DFT results

methyl-terminated OSG (SiCOH) with Me/Si ≈ 0.67 (Si27C18O45H54 cell), reaction Si-CH3 + CH3OH → Si-OCH3 + CH4 of one molecule with one Si-CH3 bond, one representative 1.83 Å Si–C bond, first shell of attacked Si: 3 O + 1 C, of leaving C: 3 H + 1 Si at 109°, 111° and 112° from the bond, values for the reacted structure | r²SCAN+rVV10 (remark: the glass is a bond-switching model) | Bader charge on the attacked Si atom: 3.26 e | net atomic charge of the molecule's O from Bader analysis: -1.39 e
a-SiCN:H with 39 at.% H (modeled as Si36N22C28H54), reaction Si-C + NH3 → Si-NH2 + H-C of one molecule with one Si-C bond, at one 1.85 Å bond picked as typical, with the attacked Si bonded to 1 H, 1 N and 2 C, and the leaving C to 1 H and 3 Si at angles of 106°, 110° and 116° to the bond, before the molecule comes | r²SCAN+rVV10 (remark: the glass is a bond-switching model) | Bader charge on the attacked Si atom: 2.83 e | AIM charge on the departing carbon atom: -2.12 e